Simulation summary

crystal & method & remark & binding energy (positive if they attract) (between neutral defects) [eV] \\
\hline
Re_Mo+O_Te complex, two substituents on neighbouring sites, in isolated free-standing monolayer 2H-MoTe$_2$ & r²SCAN+rVV10 & not checked against measurements & -0.06 \\